Simulation summary

HISS run on holes self-trapped as a peroxide in the +2 charge state in amorphous indium gallium oxide (In:Ga atomic ratio 3:1), mean over sites at the top of the valence band, Fermi level at the conduction band minimum, against the perfect film (remark: a learned potential made the glass; not checked against measurements, and a related check on crystals missed) finished: formation energy (charge +2) = 3.19 eV
HISS run on near-interfacial H_i defect in an a-Al2O3/a-InGaZnO4 stack, 1.7 Å into the amorphous InGaZnO4 from interface 1, bonded to 1 O at charge +1, bonded to 1 Ga + 1 In at charge -1, Fermi level at the VBM of amorphous InGaZnO4, against H2 molecules (remark: one site in one model; its depth differs with its charge; not checked against measurements) finished: formation energy (charge -1) = 4.91 eV
RPBE//rev-vdW-DF2 run on Ni(acac) adsorbed on Al/Ni-terminated NiAl(110), acac: acetylacetonate (remark: the same calculation in rev-vdW-DF2 missed its lab check) finished: formation energy (against Ni(s), CH4(g), H2O(g) and H2(g)) = 6.22 eV
HSE06 (relaxed in HSE06) run on Cl_O in low-density a-InGaZnO4 (5.53 g/cm³), at an O site originally bonded to Ga at 1.86 Å, Zn at 1.94 Å, In at 2.32 Å, In at 2.40 Å, Fermi level at the conduction band minimum, against ½Cl2 and ½O2 (remark: a learned potential made the glass; not checked against measurements; one site in one model; the ion has left its site, so it's more like an interstitial near a neutral vacancy; includes a lasting rearrangement of the glass) finished: formation energy (charge -1) = 2.50 eV